Calculated properties

With DFT-PBEsol, we obtain for the (001) facet of C49-titanium disilicide (7.1 Å film) a mean nearest-neighbour distance of 2.452 Å, a vertical distance between the film's topmost and bottommost nuclei of 5.529 Å and a closest atom–atom distance of 2.368 Å.
With DFT-r2SCAN, we obtain for the (010) facet of In$_3$NPAs (Cm, No. 8) (8.1 Å film) a mean nearest-neighbour distance of 2.275 Å, a vertical distance between the film's topmost and bottommost nuclei of 6.976 Å and a closest atom–atom distance of 2.074 Å.
With DFT-PBEsol, we obtain for the (11$\bar{2}$0) facet of ZnMg$_3$O$_4$ (R$\bar{3}$m, No. 166) (4.5 Å film) a mean nearest-neighbour distance of 2.034 Å, a vertical distance between the film's topmost and bottommost nuclei of 2.936 Å and a closest atom–atom distance of 1.981 Å.
With DFT-PBE, we obtain for the (11$\bar{2}$0) facet of CuRu$_3$ (P$\bar{6}$m2, No. 187) (8.1 Å film) a mean nearest-neighbour distance of 2.552 Å, a vertical distance between the film's topmost and bottommost nuclei of 6.617 Å and a closest atom–atom distance of 2.491 Å.